Calculated properties

## ordered ZnSe0.25S0.75 (P63mc, no. 186)
r2SCAN results
magnetic moment: 0.0 μB per atom